## Y6BTe5 [C2/m]
r²SCAN+rVV10 results
reflectance (450 nm): 27 %
reflectance (550 nm): 23 %
reflectance (633 nm): 28 %
reflectance (650 nm): 29 %

## Ru$_2$Zr$_3$Mg [No. 123]
DFT (r2SCAN) results
reflectance (450 nm): 47 %
reflectance (550 nm): 55 %
reflectance (633 nm): 62 %
reflectance (650 nm): 62 %

## La$_8$P$_3$OSe$_4$ [No. 166]
r²SCAN+rVV10 results
reflectance (450 nm): 24 %
reflectance (550 nm): 16 %
reflectance (633 nm): 8 %
reflectance (650 nm): 8 %

## In$_2$Ag$_2$Sr [No. 139]
DFT (r2SCAN) results
reflectance (450 nm): 56 %
reflectance (550 nm): 76 %
reflectance (633 nm): 79 %
reflectance (650 nm): 80 %

## Rh$_2$La$_2$O$_7$ [No. 227]
DFT (r2SCAN) results
reflectance (450 nm): 31 %
reflectance (550 nm): 27 %
reflectance (633 nm): 21 %
reflectance (650 nm): 20 %

## HfRhAl [Pnma]
DFT (r2SCAN) results
reflectance (450 nm): 49 %
reflectance (550 nm): 50 %
reflectance (633 nm): 54 %
reflectance (650 nm): 54 %

## Zr$_4$CBi$_2$N [No. 164]
DFT (r2SCAN) results
reflectance (450 nm): 46 %
reflectance (550 nm): 49 %
reflectance (633 nm): 53 %
reflectance (650 nm): 54 %

## La5IrAg2 [Pbam]
DFT (r2SCAN) results
reflectance (450 nm): 38 %
reflectance (550 nm): 57 %
reflectance (633 nm): 63 %
reflectance (650 nm): 64 %

## Zn$_2$Ru$_5$B$_4$ [No. 55]
DFT (r2SCAN) results
reflectance (450 nm): 48 %
reflectance (550 nm): 50 %
reflectance (633 nm): 52 %
reflectance (650 nm): 52 %

## LaPt2Zn4 [P42/mnm]
DFT (r2SCAN) results
reflectance (450 nm): 50 %
reflectance (550 nm): 53 %
reflectance (633 nm): 62 %
reflectance (650 nm): 62 %

## Al$_2$AuIr$_2$MnTi$_2$ [No. 115]
DFT (r2SCAN) results
reflectance (450 nm): 53 %
reflectance (550 nm): 54 %
reflectance (633 nm): 49 %
reflectance (650 nm): 48 %

## Sr5In4Al [P4/mmm]
DFT (r2SCAN) results
reflectance (450 nm): 64 %
reflectance (550 nm): 55 %
reflectance (633 nm): 63 %
reflectance (650 nm): 64 %

## lanthanum monoxide [No. 176]
r²SCAN+rVV10 results
reflectance (450 nm): 25 %
reflectance (550 nm): 44 %
reflectance (633 nm): 49 %
reflectance (650 nm): 49 %

## LaRhCuSn2 [P4/nmm]
DFT (r2SCAN) results
reflectance (450 nm): 40 %
reflectance (550 nm): 47 %
reflectance (633 nm): 48 %
reflectance (650 nm): 51 %

## Zn$_6$Cu$_2$Pd [No. 189]
DFT (r2SCAN) results
reflectance (450 nm): 61 %
reflectance (550 nm): 59 %
reflectance (633 nm): 74 %
reflectance (650 nm): 75 %

## FePd2Au2 [I4/mmm]
DFT (r2SCAN) results
reflectance (450 nm): 57 %
reflectance (550 nm): 60 %
reflectance (633 nm): 67 %
reflectance (650 nm): 68 %

## ordered Sr$_{0.2}$Ca$_{0.8}$Pd [No. 123]
DFT (r2SCAN) results
reflectance (450 nm): 47 %
reflectance (550 nm): 66 %
reflectance (633 nm): 72 %
reflectance (650 nm): 73 %

## TiV5C3 [C2/m]
DFT (r2SCAN) results
reflectance (450 nm): 52 %
reflectance (550 nm): 54 %
reflectance (633 nm): 54 %
reflectance (650 nm): 53 %

## CaGaAl [Pnma]
DFT (r2SCAN) results
reflectance (450 nm): 62 %
reflectance (550 nm): 58 %
reflectance (633 nm): 54 %
reflectance (650 nm): 53 %

## AlCuHf$_4$N$_2$ [No. 187]
DFT (r2SCAN) results
reflectance (450 nm): 51 %
reflectance (550 nm): 45 %
reflectance (633 nm): 46 %
reflectance (650 nm): 49 %

## GaIrRhMg [No. 216]
DFT (r2SCAN) results
reflectance (450 nm): 44 %
reflectance (550 nm): 51 %
reflectance (633 nm): 52 %
reflectance (650 nm): 52 %

## ScPt2Ga [P63/mmc]
DFT (r2SCAN) results
reflectance (450 nm): 44 %
reflectance (550 nm): 45 %
reflectance (633 nm): 48 %
reflectance (650 nm): 49 %

## GaPt$_4$Ba$_2$Ge$_3$ [No. 115]
DFT (r2SCAN) results
reflectance (450 nm): 46 %
reflectance (550 nm): 58 %
reflectance (633 nm): 61 %
reflectance (650 nm): 61 %

## InPdSm [No. 189]
DFT (r2SCAN) results
reflectance (450 nm): 47 %
reflectance (550 nm): 51 %
reflectance (633 nm): 50 %
reflectance (650 nm): 51 %

## RhNi$_3$Mg$_2$ [No. 166]
DFT (r2SCAN) results
reflectance (450 nm): 59 %
reflectance (550 nm): 64 %
reflectance (633 nm): 63 %
reflectance (650 nm): 63 %

## CaMnNiP2 [I-4m2, tetragonal]
DFT (r2SCAN) results
reflectance (450 nm): 39 %
reflectance (550 nm): 39 %
reflectance (633 nm): 41 %
reflectance (650 nm): 42 %

## DyRuGa3 [Pm-3m, cubic]
DFT (r2SCAN) results
reflectance (450 nm): 50 %
reflectance (550 nm): 54 %
reflectance (633 nm): 55 %
reflectance (650 nm): 56 %

## Y3Ni7B2 [R-3m]
DFT (r2SCAN) results
reflectance (450 nm): 52 %
reflectance (550 nm): 53 %
reflectance (633 nm): 56 %
reflectance (650 nm): 57 %

## half-Heusler PtYbSb
DFT (r2SCAN) results
reflectance (450 nm): 43 %
reflectance (550 nm): 39 %
reflectance (633 nm): 32 %
reflectance (650 nm): 30 %

## YSn4 [Imma]
DFT (r2SCAN) results
reflectance (450 nm): 70 %
reflectance (550 nm): 74 %
reflectance (633 nm): 76 %
reflectance (650 nm): 77 %

## ZrPt2Au [I4/mmm]
DFT (r2SCAN) results
reflectance (450 nm): 56 %
reflectance (550 nm): 50 %
reflectance (633 nm): 52 %
reflectance (650 nm): 52 %

## ZnAgBaSb$_2$ [No. 119]
r²SCAN+rVV10 results
reflectance (450 nm): 46 %
reflectance (550 nm): 43 %
reflectance (633 nm): 41 %
reflectance (650 nm): 40 %